{"formula": "decomposition of adsorbed CH3N(C)CHC to adsorbed CH3NC and adsorbed CHC on the Ni(111) surface", "xc": "optB88-vdW//rev-vdW-DF2", "remark": "not checked against measurements", "reaction energy with each species adsorbed separately [eV]": -0.01}